Simulation summary

HSE06 ΔSCF on r2SCAN+rVV10 geometries predicts that a C atom (in C2H6In; bonded to 3 H and In; one of 2 alike) of reacted InMe3 (split into C2H6In (on O) and CH3 (on Si)) on dried amorphous SiO2, with strained, exposed Si and 1.4 free OH per nm² (coverage 0.69 per nm²) (remark: not checked against measurements; one small patch, and a learned potential made the glass; the surface is metastable, as it has a lower form; other products may be lower) has a C 1s core-level shift relative to C bonded to 3 H and In in gas-phase InMe3 of 0.34 eV.
r2SCAN ΔSCF on r2SCAN+rVV10 geometries predicts that a C atom (bonded to 2 H, C and Ru) of intact adsorbed (2,4-dimethylpentadienyl)(ethylcyclopentadienyl)ruthenium on hydroxylated (-111) surface of monoclinic HfO2 with 2.3 terminal and 2.3 bridging OH groups per nm² (coverage 0.76 × 10¹⁴ cm⁻²) (remark: not checked against measurements) has a core-level C 1s binding-energy shift (relative to C bonded to 2 H, C and Ru in gaseous Ru(EtCp)(dmpd)) of -0.13 eV, an initial-state part of the C 1s shift (relative to C bonded to 2 H, C and Ru in gaseous Ru(EtCp)(dmpd)) of 0.80 eV and a final-state (screening) part of the C 1s shift (relative to C bonded to 2 H, C and Ru in gaseous Ru(EtCp)(dmpd)) of -0.93 eV.
RPBE ΔSCF on r2SCAN+rVV10 geometries predicts that a C atom (in C9H10O3Ru; bonded to 2 H and C, and to 3 Ru of the surface) of reacted tricarbonyl(2,3-dimethylbutadiene)ruthenium (split into C8H10O2Ru (on Ru) and CO (on Ru)) on bare Ru(0001) surface (coverage 0.99 × 10¹⁴ cm⁻²) (remark: not checked against measurements; other products may be lower) has a core-level C 1s binding-energy shift (relative to C bonded to 2 H, C and Ru in gaseous Ru(dmbd)(CO)3, after adding the adsorbate-free surface's work function) of -0.21 eV.